DFT results

hafnium lead carbide MAX phase (11-20) surface, 8.3 Å thin film | r²SCAN | surface formation energy 1.93 J m⁻²
Cs2CuAuBr6 (space group I4/mmm), (100) surface, 11.3 Å film | r²SCAN | surface formation energy 0.13 J m⁻²
intermetallic TaMnPt2 (space group P4/mmm, #123), neutral manganese monovacancy, 32-atom supercell | r²SCAN | average displacement of first-nearest-neighbor atoms away from the defect site -0.015 Å | greatest distance moved by any host atom 0.048 Å
Ca2Ni4ZnP3 (space group C222), S substituting for P (5-fold site), 1 in 9 | HSE06 | average DOS within approximately ±0.4 eV of the Fermi level 0.333 states/eV per atom